First-principles data

compound & symmetry & case & method & bulk modulus [GPa] \\
\hline
NiPt$_2$Zr$_3$Si$_3$ & P3m1, No. 156 & at the lattice parameters of Ti$_3$Pt$_2$NiSi$_3$ & DFT-r2SCAN & 267 \\